Within LAK + Landauer transport, Ag_Ni substitution at the Σ3 (112)[11̄0] STGB in CsCl-type NiAl (segregant areal density 2.49 nm^-2) (remark: the same calculation in r2SCAN missed its lab check on pure metals' clean boundaries; may not be converged) is found to have a Δγ_GB (specific resistance change from the clean GB) of 0.010 fΩ m², a RA product of 0.316 fΩ m², a mean reflection coefficient for electrons of 24.9 % and a Landauer G/A of 0.7857 ×10¹⁵ S/m².
Within r²SCAN + Landauer transport, Al at the Σ7 (321)[-111] symmetric tilt grain boundary in fcc Cu (substituting for Cu, 4.18 solute atoms per nm²) (remark: this method missed its lab check on pure metals' clean boundaries; may not be converged) is found to have a Δγ_GB (specific resistance change from the clean GB) of 0.045 fΩ m², a RA product of 0.202 fΩ m², a mean reflection coefficient for electrons of 18.7 % and a Landauer G/A of 0.9295 ×10¹⁵ S/m².
Within LAK + Landauer transport, Cl substituting for Si at the Σ11 (113)[1-10] symmetric tilt grain boundary in fluorite CoSi2 (2.13 solute atoms per nm²) (remark: the same calculation in r2SCAN missed its lab check on pure metals' clean boundaries; may not be converged) is found to have a Δγ_GB (specific resistance change from the clean GB) of 0.2 fΩ m², a RA product of 2.26 fΩ m², a mean reflection coefficient for electrons of 64.3 % and a Landauer G/A of 0.2844 ×10¹⁵ S/m².
the O interstitial solute at the 64° (8 9̄ 1 12)/(3 2 5̄ 1̄8) asymmetric GB in hcp-Ru (rank 82 among 159 sites, lowest MLIP energy first, solute density 0.8 nm⁻²) was studied in LAK + Landauer transport (remark: the same calculation in r2SCAN missed its lab check on pure metals' clean boundaries), where its Δγ_GB (specific resistance change from the clean GB) equals 0.025 fΩ m², its RA product equals 0.724 fΩ m², its electron reflection coefficient R (mean), (8 9̄ 1 12) side incidence equals 54.7 %, its electron reflection coefficient R (mean), (3 2 5̄ 1̄8) side incidence equals 56.6 % and its Landauer G/A equals 0.7687 ×10¹⁵ S/m².